First-principles data

Q: What does LAK on r2SCAN geometries give for 4H-SiC (P63mc) with a substitutional Tl concentration of 1.3×10²¹/cm³ (2.78% of C lattice sites) (periodic array of neutral dopants, site beside 4 Si (hexagonal), at the undoped r2SCAN lattice, site symmetry 3m, no spin-orbit coupling) (remark: not checked against measurements; another form is close in energy, and other methods may prefer it)?
A: The calculated mean energy of the third-lowest minority-spin impurity band in the gap (above the valence band edge) is 2.35 eV, the calculated bottom of the third-lowest minority-spin impurity band in the gap (above the valence band edge) is 1.96 eV, the calculated top of the third-lowest minority-spin impurity band in the gap (above the valence band edge) is 2.64 eV, the filling of the third-lowest minority-spin impurity band in the gap is 22 %, the share on Tl of the third-lowest minority-spin impurity band in the gap is 30 % and the share on Tl's neighbors of the third-lowest minority-spin impurity band in the gap is 26 %.